First-principles data

diamond (carbon), manganese on a lattice site, charge -1, no free-carrier scattering
functional: PBEsol (partly with r2SCAN force constants) + T-matrix and Boltzmann transport
remark: the same calculation in r2SCAN missed its lab check on dopants that give free carriers; from a small supercell, whose images affect the defect strongly
defect concentration at which κ_latt(300 K) is 10% below its defect-free value: 1.5e+18 per cm³
defect concentration at which κ_latt(300 K) is 50% below its defect-free value: 2.4e+19 per cm³

gas-phase dissociative electron attachment e⁻ + As(OEt) → As⁻ + OEt
functional: PBE0-D3(BJ)//ωB97X-D3(BJ)
remark: not checked against measurements; a structure keeps a stray imaginary mode
thermochemical onset at 0 K: 1.83 eV